First-principles data

Within PBEsol, Si: silicon with 1 C, 2 O and 1 H added, and 1 Si removed, structure 50e433 is found to have an energy from the start of -0.45 eV.